First-principles data

Calculations on a carbon divacancy (VC–VC) in 4H-SiC (4H polytype, charge state +2, at the C site with 4 Si neighbors at 1.89 Å and the C site with 4 Si neighbors at 1.88–1.90 Å) with r²SCAN (remark: such values missed their lab check) yield an initial-state C 1s binding-energy shift from the perfect crystal (one atom 4.5 Å from the defect's centre) of 0.86 eV.